Computed values

PET-OMAD-S (machine-learned potential) gives the neutral point defect V_Sn in LaAg4Sn (space group F-43m, No. 216) (24-site supercell, all Δμ = 0 relative to the elemental phases) a defect formation energy of 1.07 eV.

r²SCAN-L predicts that a neutral S vacancy (next to 2 Sn and 1 Ti) in TiSnTaS6 (space group Cm) (27-atom cell, from the pure elements) (remark: doubtful: it includes the strain energy of another functional's geometry) has a defect formation energy of 1.30 eV.

PET-OMat-S (machine-learned potential) gives the neutral point defect V_Au (site 2 of 3) in Au5Ag6Sn (space group Immm, No. 71) (36-site supercell, all Δμ = 0 relative to the elemental phases) a defect formation energy of 0.79 eV.

r2SCAN meta-GGA gives a neutral Ti-on-W antisite in HfWTi3C5 (space group R3m) (40-atom cell, from the pure elements) a defect formation energy of -2.32 eV.

SevenNet-l3i5 (machine-learned potential) predicts that the neutral point defect H_i in Sc5AlN6 (space group Cmmm, No. 65) (24-site supercell, all Δμ = 0 relative to the elemental phases) has a defect formation energy of 0.83 eV.

r2SCAN meta-GGA gives a neutral Ni vacancy in Fe3PtNi4 (space group Pmmm) (32-atom cell, from the pure elements) a defect formation energy of 1.72 eV.

MACE-MPA-0 (machine-learned potential) predicts that the neutral point defect Si_Ge (next to 3 Ge, 2 Si, 2 Ti and 3 V) in Ti3VGe4Si4 (space group C2, No. 5) (36-site supercell, all Δμ = 0 relative to the elemental phases) has a defect formation energy of -0.16 eV.

r2SCAN meta-GGA gives a neutral Bi-on-Zr antisite in Hf3Zr3ZnBi2 (space group P31m) (27-atom cell, from the pure elements) a defect formation energy of 2.44 eV.